Within ωB97M-V/SMD//B3LYP-D4, the oxidation of the Ge-Si bond in the SiGe cluster model Ge(OH)2F-SiH3 by aqueous peracetic acid (3 further explicit waters, etchant at 1 mol/L, multistep oxidation) (remark: this method missed its lab check) is found to have an electronic energy of the first intermediate relative to the separated reactants (adduct) of -30.1 kJ/mol, an electronic energy of the second transition state relative to the separated reactants (Si-O forms and Ge-O breaks) of -2.1 kJ/mol, an electronic energy of the second intermediate relative to the separated reactants (with the bond whole) of -8.0 kJ/mol and an electronic energy of the third transition state relative to the separated reactants (Ge-O forms, Ge-Si breaks, O-O breaks and H transfer) of -4.0 kJ/mol.